Simulation summary

Crystal	Space group	System	Functional	Remark	Lowest thermodynamically stable charge state [e]
GeAsSe	Pnna	interstitial P	r2SCAN+rVV10 with HSE06 band edges	a lower state may be missing; a further charge may be stable	-1